Relaxed structures from a DFT study of Zn on Al's site near the interface of amorphous Al2O3 on amorphous InGaZnO4

They can include metastable forms and reference structures, such as a clean host or a free molecule. Learned potentials proposed many of the starting structures, and made any amorphous part.

A periodic cell (Al51Ga20In20O158Zn21, charge -1), relaxed in r2SCAN:
270
Lattice="11 0 0 0 11 0 0 0 25.6374" pbc="T T T"
O 7.57 9.477 0.247
O 0.271 9.896 0.215
Ga 8.276 3.732 0.285
In 2.559 3.95 0.491
Zn 6.852 0.239 0.604
Zn 3.583 0.53 0.693
O 5.71 7.172 0.654
O 8.961 5.316 1.039
Ga 5.683 5.289 1.09
In 10.943 6.12 1.142
In 3.583 7.52 1.083
O 1.384 7.695 1.111
In 9.41 9.084 1.096
O 5.842 3.228 1.17
O 3.827 5.393 1.313
O 3.065 2.208 1.62
O 9.044 2.655 1.592
Zn 10.955 2.865 1.622
O 3.352 9.76 1.561
O 0.389 0.945 1.714
Zn 1.479 9.632 1.808
O 5.637 0.319 2.16
O 0.901 4.446 2.176
O 9.688 7.494 2.537
Ga 5.821 2.086 2.558
O 8.863 10.496 2.626
O 6.42 5.562 2.869
Zn 8.458 5.766 2.9
Ga 10.44 0.291 3.134
O 4.389 7.722 3.092
Ga 2.901 2.014 3.421
In 4.39 9.907 3.421
Zn 8.85 2.834 3.512
O 0.476 9.703 3.497
O 1.157 6.706 3.689
O 7.165 1.967 3.82
O 4.644 2.681 3.886
Zn 5.051 4.699 4.021
Ga 1.364 4.853 3.956
Ga 10.813 7.939 3.951
O 2.968 0.332 4.1
O 9.3 4.545 4.221
Zn 2.972 7.118 4.298
In 6.129 7.379 4.298
O 10.096 1.505 4.443
O 1.692 2.981 4.36
O 6.184 9.462 4.377
In 7.64 10.936 4.41
O 3.243 5.176 4.547
Zn 1.693 10.149 5.013
O 7.995 6.965 5.067
O 3.087 8.836 5.146
Ga 5.767 2.381 5.509
O 6.232 4.189 5.544
Zn 0.114 2.789 5.623
O 10.755 8.089 5.745
O 0.829 4.838 5.85
O 8.956 10.177 5.849
In 8.309 5.033 5.957
O 6.705 0.931 6.084
O 5.137 6.808 6.102
In 2.794 3.98 6.305
O 4.163 2.279 6.544
Zn 0.376 6.492 6.7
In 8.802 8.242 6.706
O 1.023 10.689 6.764
In 4.019 8.308 6.949
Zn 2.793 0.873 7.093
O 1.506 2.482 7.143
O 9.753 2.552 7.124
In 9.977 0.424 7.151
Zn 5.667 5.371 7.39
O 9.503 6.269 7.374
O 4.236 10.404 7.366
O 1.881 7.585 7.587
O 7.493 4.489 7.808
O 7.053 8.808 7.804
In 6.432 10.857 7.821
Ga 0.962 9.179 7.863
O 3.977 4.488 7.956
Ga 4.399 2.723 8.498
O 10.235 8.951 8.477
O 8.406 0.415 8.57
O 6.078 1.956 8.65
In 8.085 2.622 8.579
In 0.292 3.1 8.745
Zn 8.607 5.598 9.027
O 3.305 1.215 9.104
O 4.257 8.32 9.055
O 10.919 1.041 9.296
O 5.952 6.066 9.284
Ga 3.914 10.214 9.274
O 2.014 9.742 9.355
O 9.54 3.911 9.641
Zn 2.343 7.57 9.573
In 6.368 8.122 9.647
O 5.67 10.513 9.895
Zn 1.617 0.523 10.01
O 1.605 3.938 10.084
Ga 10.067 8.021 10.122
O 8.417 7.128 10.223
O 4.546 3.404 10.355
Ga 4.767 5.266 10.412
O 0.578 7.035 10.433
In 9.363 0.332 10.553
Zn 6.033 1.46 10.592
O 7.975 1.916 10.73
O 3.265 6.405 10.795
Ga 2.86 3.008 11.109
O 9.812 9.46 11.334
O 2.107 1.417 11.618
In 9.283 3.279 11.7
In 1.404 5.517 11.747
O 6.022 8.397 11.739
O 3.496 9.363 11.846
Zn 7.461 6.489 12.031
Ga 4.342 7.536 11.992
O 5.443 5.894 12.077
O 5.293 1.159 12.318
Zn 5.27 10.21 12.322
O 10.155 1.276 12.416
O 2.897 4.175 12.491
O 10.848 4.346 12.487
O 8.014 4.695 12.453
Ga 0.945 1.27 13.007
Ga 9.912 8.889 13.125
O 8.378 7.789 13.268
O 0.586 8.131 13.306
Ga 2.295 9.053 13.255
Zn 4.356 4.867 13.445
O 3.292 7.344 13.486
Ga 5.976 2.046 13.727
O 7.836 2.232 13.85
O 1.406 10.697 13.818
O 5.89 3.843 14.089
Al 7.764 4.134 14.103
O 6.338 10.146 14.127
Al 0.111 4.137 14.238
O 0.825 2.501 14.329
O 1.347 5.381 14.333
Ga 7.105 8.503 14.355
O 9.488 9.943 14.596
In 9.271 1.063 14.813
O 9.443 3.932 14.899
Zn 0.661 7.078 14.984
O 3.109 9.273 15.04
O 7.436 5.634 15.079
O 4.107 5.683 15.288
Al 3.707 7.552 15.279
O 5.657 7.594 15.261
O 5.318 1.472 15.4
Al 1.887 10.427 15.553
Al 6.16 10.95 15.706
O 2.988 3.377 15.789
Al 5.788 5.653 15.812
Al 2.392 5.095 15.91
O 10.04 7.297 15.965
Al 1.343 2.473 16.103
O 2.195 6.983 16.17
O 7.9 8.375 16.177
Al 9.735 9.046 16.222
O 7.821 0.258 16.262
O 2.211 0.961 16.259
Al 8.485 6.499 16.266
O 0.442 9.693 16.331
O 10.439 1.806 16.434
Al 4.521 2.779 16.405
O 0.556 4.142 16.383
Al 9.762 3.522 16.716
O 5.675 4.121 16.824
O 5.454 9.83 16.831
Al 6.228 8.175 17.014
O 7.988 2.753 17.246
O 8.852 5.057 17.27
O 6.731 6.397 17.361
O 4.227 7.71 17.39
Al 7.214 4.254 17.681
O 2.679 10.163 17.718
Al 7.864 1.112 17.808
O 2.556 5.136 17.77
O 4.25 1.918 17.913
Al 4.153 9.378 17.908
Al 0.953 9.58 18.034
Al 2.607 1.028 18.129
O 1.475 2.471 18.079
Al 2.691 6.876 18.065
Al 1.12 4.284 18.439
O 10.057 9.088 18.389
O 1.327 7.961 18.543
O 10.229 3.426 18.555
O 6.444 0.52 18.673
O 6.714 8.497 18.735
O 9.276 0.793 18.8
Al 10.847 1.755 18.751
O 0.075 5.707 18.802
O 0.779 0.137 18.875
Al 9.431 5.007 19.187
Al 7.18 6.784 19.175
Al 10.681 7.394 19.186
O 8.919 6.821 19.275
O 7.402 4.735 19.369
Al 5.074 1.512 19.468
Al 9.454 10.253 19.638
O 4.524 9.38 19.664
O 3.395 6.766 19.81
Al 6.351 9.962 19.821
O 3.303 0.88 19.878
O 1.823 4.211 20.235
O 5.901 6.397 20.347
O 5.941 2.805 20.433
O 0.413 1.859 20.511
O 7.974 10.142 20.516
Al 0.94 0.142 20.747
Al 4.764 7.752 20.685
Al 6.093 4.628 20.784
O 5.535 0.369 20.898
O 9.725 4.716 20.926
Al 2.89 5.473 20.89
O 0.056 7.465 20.931
O 2.058 9.733 20.857
Al 3.725 10.484 20.954
O 10.419 10.289 21.076
Al 1.289 3.02 21.425
O 6.15 8.779 21.461
O 4.307 4.584 21.57
Al 1.633 8.128 21.722
Al 6.557 1.676 21.806
Al 0.017 5.779 21.768
O 3.578 8.176 21.993
O 1.789 6.248 22.054
Al 7.554 9.596 22.143
O 8.232 2.333 22.225
O 7.154 4.856 22.289
Al 8.834 4.184 22.37
O 2.659 2.443 22.478
O 0.977 0.388 22.565
O 0.42 3.974 22.603
O 3.828 10.909 22.753
Al 4.091 3.405 22.887
Al 10.575 10.187 22.877
O 6.962 0.098 23.004
O 9.02 9.058 23.003
O 5.581 2.457 23.093
O 9.774 5.938 23.077
Al 2.441 0.849 23.314
O 0.719 8.776 23.253
O 5 6.398 23.621
Al 4.13 7.871 23.618
Al 6.562 5.747 23.709
Al 5.318 10.8 23.709
Al 8.677 1.703 23.845
Al 9.267 7.447 23.773
O 9.962 0.506 24.174
O 9.29 3.529 24.169
O 7.564 7.151 24.195
O 5.353 9.1 24.242
Al 0.081 3.923 24.298
O 4.025 3.497 24.662
O 2.82 8.032 24.752
O 2.149 0.543 24.982
Al 5.687 2.67 24.987
Al 1.034 8.364 24.998
O 5.158 0.832 25.145
O 7.473 1.948 25.15
O 6.675 4.587 25.081
O 0.983 5.13 25.192
O 10.239 7.655 25.245
Al 6.558 8.215 25.208
O 0.541 2.562 25.319
Al 0.43 0.73 25.488

A periodic cell (Al51Ga20In20O158Zn21, net moment 1 μB), relaxed in r2SCAN:
270
Lattice="11 0 0 0 11 0 0 0 25.6374" pbc="T T T"
O 7.575 9.477 0.236
O 0.273 9.902 0.218
Ga 8.293 3.73 0.31
In 2.565 3.959 0.499
Zn 6.916 0.245 0.674
Zn 3.541 0.551 0.688
O 5.714 7.179 0.663
Ga 5.693 5.296 1.085
O 8.971 5.311 1.07
In 10.949 6.13 1.148
In 3.586 7.521 1.083
O 1.393 7.71 1.119
In 9.415 9.088 1.071
O 5.838 3.221 1.178
O 3.838 5.393 1.318
O 3.076 2.212 1.641
O 9.068 2.652 1.622
Zn 10.978 2.881 1.636
O 3.351 9.81 1.588
O 0.383 0.954 1.736
Zn 1.472 9.643 1.816
O 0.927 4.467 2.166
O 5.819 0.29 2.341
O 9.669 7.517 2.526
O 8.816 10.56 2.535
Ga 5.819 2.112 2.581
O 6.421 5.557 2.863
Zn 8.464 5.789 2.932
Ga 10.389 0.298 3.128
O 4.352 7.714 3.084
Ga 2.878 2.039 3.442
Zn 8.877 2.857 3.535
O 0.431 9.72 3.482
In 4.307 9.899 3.475
O 1.113 6.719 3.688
O 7.171 2.077 3.842
O 4.628 2.696 3.9
Ga 10.776 7.961 3.948
Zn 5.031 4.708 3.989
Ga 1.363 4.878 3.958
O 2.936 0.377 4.165
O 9.37 4.552 4.244
In 7.44 10.934 4.217
O 1.645 3.016 4.336
Zn 2.931 7.127 4.277
In 6.091 7.355 4.292
O 10.11 1.458 4.53
O 6.055 9.426 4.483
O 3.238 5.191 4.553
O 7.975 6.938 5.02
Zn 1.618 10.187 5.021
O 3.003 8.859 5.099
Ga 5.778 2.444 5.516
O 6.219 4.257 5.542
Zn 0.148 2.921 5.631
O 8.801 10.113 5.613
O 10.711 8.135 5.737
O 0.876 4.914 5.889
O 6.709 0.965 6.03
In 8.328 5.032 5.959
O 5.08 6.835 6.097
In 2.829 4.083 6.371
O 4.19 2.377 6.576
In 9.809 0.541 6.676
Zn 0.362 6.567 6.721
In 8.756 8.26 6.653
O 0.884 10.777 6.723
In 3.964 8.362 6.895
Zn 2.796 0.949 7.035
O 1.546 2.54 7.136
O 9.768 2.645 7.066
O 4.205 10.467 7.273
Zn 5.682 5.414 7.356
O 9.476 6.3 7.366
O 1.83 7.715 7.565
In 6.463 10.879 7.748
O 7.488 4.48 7.8
O 7.059 8.838 7.786
Ga 0.87 9.304 7.866
O 4.012 4.544 8.053
O 8.501 0.47 8.387
Ga 4.42 2.744 8.542
O 10.164 8.987 8.482
In 8.11 2.624 8.558
O 6.098 1.97 8.669
In 0.284 3.077 8.719
Zn 8.569 5.612 9.011
O 4.244 8.393 8.997
O 3.332 1.228 9.094
O 5.973 6.128 9.238
Ga 3.926 10.293 9.171
O 2.004 9.816 9.322
O 10.988 1.158 9.503
Zn 2.351 7.718 9.54
O 9.543 3.925 9.634
In 6.34 8.182 9.632
O 5.705 10.51 9.804
O 1.637 3.913 10.042
Zn 1.686 0.566 10.082
Ga 10.015 8.03 10.082
O 8.388 7.127 10.227
Ga 4.735 5.302 10.288
O 0.562 7.09 10.333
In 9.396 0.264 10.43
O 4.526 3.434 10.408
Zn 6.077 1.39 10.585
O 8.023 1.828 10.69
O 3.249 6.45 10.706
Ga 2.862 3.055 11.19
O 9.824 9.445 11.338
In 1.353 5.519 11.458
O 2.184 1.442 11.708
In 9.297 3.228 11.662
O 5.974 8.422 11.726
O 3.447 9.329 11.874
O 5.424 5.894 11.997
Zn 7.443 6.443 11.99
Ga 4.313 7.524 11.968
O 5.293 1.132 12.298
O 10.86 4.413 12.422
O 8.024 4.644 12.421
Zn 5.215 10.189 12.371
O 10.145 1.279 12.513
O 2.773 4.304 12.525
Ga 0.953 1.219 13.029
Ga 9.903 8.826 13.118
O 8.357 7.744 13.244
O 0.571 8.037 13.348
Ga 2.262 8.994 13.272
Zn 4.355 4.899 13.377
O 3.279 7.271 13.487
Ga 5.948 2.037 13.713
O 1.381 10.642 13.84
O 7.798 2.214 13.856
O 5.861 3.844 14.049
Al 0.064 4.047 14.112
Al 7.755 4.099 14.072
O 6.335 10.12 14.127
O 0.892 2.506 14.314
Ga 7.11 8.48 14.347
O 9.483 9.887 14.585
In 9.269 1.016 14.742
O 1.212 5.225 14.711
O 9.457 3.88 14.865
O 3.118 9.238 15.026
O 7.458 5.593 15.068
Zn 0.687 7.09 15.087
O 4.138 5.653 15.286
Al 3.742 7.534 15.263
O 5.665 7.564 15.255
O 5.319 1.446 15.392
Al 1.902 10.387 15.575
Al 6.174 10.928 15.702
O 3.007 3.352 15.844
Al 5.818 5.613 15.8
Al 2.543 5.081 16.011
O 10.039 7.273 16.008
Al 1.359 2.443 16.09
O 7.84 0.229 16.25
O 2.263 6.966 16.195
O 7.897 8.348 16.17
Al 9.724 9.026 16.221
O 2.216 0.934 16.262
Al 8.483 6.47 16.278
O 0.445 9.651 16.337
O 10.447 1.788 16.378
Al 4.543 2.728 16.424
O 0.533 4.098 16.484
Al 9.707 3.458 16.704
O 5.688 4.085 16.82
O 5.466 9.811 16.827
Al 6.23 8.15 17.021
O 7.987 2.716 17.245
O 8.852 5.013 17.26
O 6.748 6.367 17.354
O 4.272 7.692 17.431
Al 7.217 4.222 17.694
O 2.688 10.123 17.698
Al 7.878 1.069 17.804
O 2.591 5.129 17.828
O 4.26 1.873 17.927
Al 4.177 9.369 17.923
Al 0.957 9.554 18.045
Al 2.605 0.994 18.144
O 1.482 2.467 18.079
Al 2.732 6.88 18.113
O 10.078 9.071 18.416
O 10.226 3.393 18.545
Al 1.158 4.271 18.512
O 1.34 7.934 18.551
O 6.461 0.495 18.681
O 6.74 8.479 18.737
O 9.302 0.761 18.787
Al 10.862 1.735 18.768
O 0.091 5.676 18.826
O 0.823 0.134 18.864
Al 9.439 4.981 19.19
Al 7.192 6.765 19.179
Al 10.692 7.371 19.197
O 8.932 6.791 19.258
O 7.412 4.707 19.375
Al 5.085 1.483 19.487
O 4.541 9.364 19.676
Al 9.458 10.231 19.655
O 3.408 6.753 19.847
Al 6.367 9.938 19.835
O 3.308 0.851 19.895
O 1.847 4.193 20.269
O 5.913 6.375 20.348
O 0.432 1.849 20.511
O 5.945 2.784 20.452
O 7.984 10.142 20.538
Al 0.967 0.13 20.749
Al 4.786 7.737 20.706
Al 6.104 4.608 20.8
O 5.545 0.345 20.911
O 9.734 4.695 20.93
Al 2.909 5.463 20.934
O 0.064 7.449 20.941
O 2.071 9.715 20.862
Al 3.745 10.458 20.983
O 10.441 10.283 21.075
Al 1.296 3 21.455
O 6.173 8.755 21.466
O 4.326 4.569 21.599
Al 1.642 8.119 21.735
Al 6.565 1.654 21.828
Al 0.023 5.766 21.78
O 3.595 8.181 22.005
O 1.796 6.241 22.077
O 8.237 2.324 22.242
Al 7.559 9.59 22.165
O 7.159 4.842 22.302
Al 8.842 4.176 22.383
O 2.67 2.435 22.495
O 0.99 0.388 22.561
O 0.421 3.964 22.615
O 3.846 10.908 22.784
Al 4.107 3.385 22.91
Al 10.587 10.187 22.88
O 6.966 0.09 23.026
O 9.036 9.056 23.009
O 5.584 2.417 23.124
O 9.772 5.927 23.078
Al 2.448 0.841 23.321
O 0.733 8.779 23.257
O 5.008 6.396 23.632
Al 4.143 7.874 23.63
Al 6.57 5.742 23.721
Al 9.274 7.441 23.774
Al 5.331 10.807 23.759
Al 8.684 1.704 23.864
O 9.974 0.51 24.181
O 9.296 3.528 24.187
O 7.573 7.148 24.199
O 5.362 9.098 24.249
Al 0.085 3.926 24.313
O 4.035 3.479 24.682
O 2.831 8.043 24.763
O 2.135 0.545 24.985
Al 5.697 2.654 25.018
Al 1.043 8.369 25.003
O 6.687 4.587 25.099
O 5.181 0.811 25.227
O 7.489 1.945 25.18
O 0.989 5.141 25.191
O 10.255 7.65 25.241
Al 6.565 8.213 25.212
O 0.548 2.569 25.337
Al 0.419 0.738 25.5

A periodic cell (Al51Ga20In20O158Zn21, charge -1), relaxed in r2SCAN:
270
Lattice="11 0 0 0 11 0 0 0 25.6374" pbc="T T T"
O 0.279 9.908 0.238
Ga 8.28 3.732 0.296
O 7.574 9.478 0.255
In 2.566 3.954 0.491
Zn 6.858 0.241 0.599
Zn 3.586 0.53 0.694
O 5.72 7.178 0.665
Ga 5.693 5.295 1.092
O 8.97 5.315 1.053
In 10.948 6.13 1.142
In 3.592 7.521 1.08
O 1.393 7.7 1.115
In 9.415 9.087 1.102
O 5.856 3.232 1.176
O 3.836 5.395 1.318
O 3.081 2.212 1.621
O 9.05 2.657 1.609
Zn 10.959 2.88 1.632
O 3.361 9.762 1.564
O 0.402 0.962 1.738
Zn 1.49 9.628 1.822
O 5.662 0.312 2.173
O 0.911 4.458 2.18
Ga 5.832 2.084 2.559
O 9.695 7.496 2.551
O 8.878 10.503 2.629
O 6.432 5.562 2.876
Zn 8.472 5.759 2.916
O 4.394 7.72 3.097
Ga 10.454 0.293 3.151
Ga 2.908 2.012 3.418
In 4.402 9.902 3.421
Zn 8.86 2.824 3.53
O 0.486 9.702 3.51
O 1.17 6.717 3.7
O 7.175 1.963 3.824
O 4.652 2.675 3.889
Zn 5.068 4.688 4.021
Ga 1.39 4.864 3.952
Ga 10.819 7.941 3.966
O 2.983 0.331 4.098
O 9.31 4.534 4.242
Zn 2.983 7.125 4.308
In 6.13 7.365 4.312
O 1.706 2.988 4.358
O 6.187 9.445 4.383
In 7.631 10.921 4.389
O 10.111 1.484 4.489
O 3.264 5.18 4.549
Zn 1.716 10.148 5.014
O 7.992 6.951 5.093
O 3.104 8.835 5.168
Ga 5.773 2.369 5.508
O 6.245 4.174 5.547
Zn 0.12 2.844 5.62
O 0.851 4.848 5.847
O 10.757 8.082 5.761
O 8.945 10.153 5.829
In 8.304 5.015 5.976
O 6.7 0.908 6.072
O 5.145 6.81 6.131
In 2.812 3.977 6.3
O 4.17 2.266 6.551
Zn 0.379 6.486 6.714
In 8.802 8.234 6.725
O 1.023 10.692 6.751
In 9.977 0.473 7.046
In 4.009 8.291 6.984
Zn 2.791 0.873 7.106
O 1.513 2.49 7.144
O 9.747 2.599 7.105
Zn 5.67 5.393 7.425
O 9.506 6.248 7.389
O 4.249 10.388 7.385
O 1.886 7.587 7.602
O 7.468 4.49 7.837
In 6.446 10.834 7.813
O 7.068 8.795 7.858
Ga 0.948 9.184 7.854
O 3.989 4.486 7.95
O 8.431 0.42 8.505
Ga 4.42 2.72 8.495
O 10.231 8.913 8.476
O 6.081 1.912 8.649
In 8.086 2.614 8.574
In 0.302 3.102 8.751
Zn 8.614 5.581 9.038
O 3.326 1.203 9.118
O 4.256 8.316 9.11
O 10.94 1.032 9.239
O 5.941 6.101 9.326
O 2.006 9.741 9.344
Ga 3.913 10.212 9.281
O 9.542 3.894 9.647
Zn 2.31 7.571 9.601
In 6.359 8.147 9.721
O 5.689 10.453 9.935
Zn 1.612 0.524 10.012
O 1.616 3.888 10.12
Ga 10.069 7.987 10.115
O 8.392 7.114 10.242
O 4.572 3.414 10.333
Ga 4.762 5.271 10.444
O 0.561 6.979 10.429
In 9.388 0.306 10.48
Zn 6.062 1.441 10.595
O 7.983 1.873 10.701
O 3.246 6.4 10.82
Ga 2.908 2.961 11.116
O 9.768 9.437 11.288
O 2.148 1.371 11.631
In 9.305 3.211 11.704
In 1.409 5.465 11.789
O 3.412 9.354 11.838
Zn 7.554 6.371 12.011
Ga 4.271 7.532 12.03
O 5.946 8.486 11.992
O 5.459 5.944 12.088
O 5.2 1.253 12.28
O 10.199 1.261 12.305
Zn 5.046 10.341 12.342
O 7.989 4.595 12.432
O 2.96 4.15 12.474
O 10.814 4.341 12.509
Ga 0.946 1.244 12.996
Ga 9.849 8.882 13.078
O 8.316 7.785 13.226
O 0.54 8.141 13.237
Ga 2.234 9.059 13.281
Zn 4.376 4.86 13.47
O 3.241 7.355 13.52
Ga 5.963 2.02 13.726
O 7.828 2.183 13.82
Ga 6.736 8.485 13.847
O 1.388 10.695 13.855
O 5.888 3.813 14.076
Al 7.739 4.097 14.105
O 6.265 10.239 14.075
O 1.382 5.349 14.244
O 0.778 2.462 14.323
Al 0.099 4.125 14.266
O 9.497 9.998 14.505
In 9.273 1.091 14.855
O 9.407 3.885 14.892
Zn 0.692 7.044 14.874
O 7.416 5.621 15.054
O 3.074 9.274 15.055
O 5.67 7.651 15.199
O 4.117 5.7 15.292
Al 3.686 7.564 15.328
O 5.309 1.475 15.406
Al 1.86 10.417 15.61
Al 6.167 10.954 15.693
O 2.984 3.379 15.769
Al 5.79 5.685 15.836
O 10.053 7.278 15.767
Al 2.376 5.09 15.894
Al 9.705 9.018 16.035
Al 1.334 2.484 16.098
O 2.146 6.95 16.141
Al 8.496 6.541 16.182
O 7.819 0.277 16.259
O 2.186 0.97 16.27
O 0.534 4.163 16.27
O 8.006 8.367 16.278
Al 4.514 2.785 16.407
O 0.371 9.698 16.358
O 10.443 1.827 16.481
Al 9.755 3.555 16.717
O 5.675 4.125 16.816
O 5.46 9.833 16.813
Al 6.347 8.243 16.952
O 8 2.774 17.249
O 8.85 5.108 17.24
O 6.686 6.423 17.339
O 4.165 7.707 17.322
Al 7.221 4.282 17.66
O 2.658 10.147 17.686
Al 7.864 1.127 17.811
O 2.528 5.13 17.761
O 4.23 1.925 17.914
Al 4.146 9.361 17.877
Al 2.576 1.028 18.135
O 1.472 2.517 18.065
Al 2.668 6.872 18.055
Al 0.907 9.573 18.067
O 10.239 3.468 18.543
Al 1.127 4.301 18.51
O 1.339 7.956 18.555
O 10.129 9.089 18.569
O 6.438 0.538 18.669
Al 10.841 1.776 18.718
O 6.695 8.518 18.726
O 9.276 0.805 18.807
O 0.077 5.73 18.835
O 0.813 0.179 18.862
Al 7.171 6.809 19.149
Al 9.422 5.038 19.198
Al 10.677 7.423 19.239
O 8.908 6.831 19.306
O 7.406 4.743 19.351
Al 5.063 1.524 19.465
O 4.508 9.387 19.645
Al 9.444 10.281 19.683
O 3.407 6.76 19.797
Al 6.339 9.976 19.813
O 3.29 0.888 19.882
O 1.838 4.224 20.261
O 5.909 6.408 20.339
O 5.941 2.814 20.435
O 0.414 1.893 20.495
O 7.953 10.168 20.529
Al 0.939 0.178 20.749
Al 4.765 7.761 20.667
Al 6.104 4.641 20.775
O 5.522 0.377 20.894
O 9.73 4.721 20.937
Al 2.906 5.493 20.908
O 2.04 9.75 20.867
Al 3.716 10.487 20.949
O 0.054 7.473 20.981
O 10.406 10.358 21.115
Al 1.295 3.024 21.441
O 6.138 8.79 21.458
O 4.323 4.601 21.58
Al 1.631 8.145 21.739
Al 6.556 1.68 21.804
Al 0.025 5.781 21.789
O 3.579 8.185 21.985
O 1.801 6.258 22.072
Al 7.546 9.601 22.146
O 8.233 2.338 22.232
O 7.158 4.864 22.289
Al 8.835 4.187 22.374
O 2.674 2.459 22.486
O 0.983 0.433 22.571
O 0.428 3.981 22.616
O 3.826 10.913 22.756
Al 4.106 3.419 22.891
Al 10.58 10.22 22.894
O 6.957 0.105 23.006
O 9.019 9.07 23.008
O 5.589 2.462 23.099
O 9.781 5.938 23.099
Al 2.451 0.865 23.321
O 0.727 8.812 23.27
O 5.005 6.408 23.634
Al 4.134 7.881 23.611
Al 6.567 5.754 23.71
Al 5.317 10.806 23.71
Al 9.271 7.458 23.773
Al 8.681 1.71 23.851
O 9.968 0.518 24.196
O 9.294 3.531 24.18
O 7.569 7.157 24.198
O 5.357 9.106 24.245
Al 0.082 3.932 24.308
O 4.037 3.506 24.668
O 2.826 8.041 24.753
O 2.152 0.552 24.989
Al 5.694 2.675 24.99
Al 1.042 8.382 25.007
O 6.683 4.594 25.086
O 5.162 0.835 25.151
O 7.478 1.951 25.159
O 0.989 5.139 25.198
O 10.245 7.668 25.25
Al 6.561 8.219 25.209
O 0.548 2.574 25.336
Al 0.438 0.742 25.506
